DFT results

Formula  Symmetry  Theory  Mean distance from the P site to its first shell of neighbours [Å]
Sn2Si3GeP8  Pm, #6  DFT-r2SCAN  2.334
Y2GaBP4  Pm, #6  DFT-PBEsol  2.147